{"compound": "a free-standing (100) film of 6 cation layers cut from polar orthorhombic (Pca21) ZrO2", "system": "polar axis c, with 1 HF taken up on each face per 26 Å² cell", "method": "LDA on r²SCAN+rVV10 geometries", "remark": "not checked against measurements", "surface energy γ (mean of both faces, relative to the crystal and free HF at 0 K) [J m-2]": 0.05, "E_rel w.r.t. monoclinic P21/c bulk and HF(g) at 0 K [meV per cation]": 52.3, "energy of the parent bulk crystal relative to the bulk monoclinic (P21/c) phase [meV per cation]": 40.1, "adsorption energy per HF relative to the bare film (negative if favorable) [eV]": -2.717}
{"compound": "SiH4 adsorbed on Si-terminated Mo5Si3(110)", "method": "optB88-vdW//rev-vdW-DF2", "remark": "the same calculation in rev-vdW-DF2 missed its lab check; some starts fell apart, so it may be short-lived", "adsorption energy (negative values indicate binding) [eV]": -1.00}
{"compound": "clean Ru(0001)", "system": "inhibitor layer of bis(dimethylamino)dimethylsilane (bound by SiMe2(NMe2)2 → SiC6H17N2* + ½ H2), 1.57 nm² supercell", "method": "optB88-vdW//r²SCAN+rVV10", "remark": "r2SCAN+rVV10 missed its lab check on layers' densities and losses", "ΔE per molecule added, θ = 0 → 0.6 nm⁻² [eV]": -1.77, "ΔE per molecule added, θ = 0.6 → 1.3 nm⁻² [eV]": -1.06, "ΔE per molecule added, θ = 1.3 → 1.9 nm⁻² [eV]": -0.69, "ΔE per molecule added, θ = 1.9 → 2.5 nm⁻² [eV]": 0.61}
{"compound": "loss of one I atom from adsorbed SiCl2I2 to the surface, forming SiCl2I* and I*, on Si-terminated NbSi2(10-12)", "method": "harmonic transition-state theory on rev-vdW-DF2", "remark": "this method missed its lab check on barriers; the saddle is mainly another motion than the bond's breaking", "log10 of the forward rate coefficient in s⁻¹ at 200 °C": 10.7, "log10 of the forward rate coefficient in s⁻¹ at 300 °C": 11.0, "log10 of the forward rate coefficient in s⁻¹ at 400 °C": 11.2, "log10(k_rev/s⁻¹) at 300 °C, per site at unit coverages": -3.8, "base-10 logarithm of the reactive sticking coefficient at 300 °C": -0.7}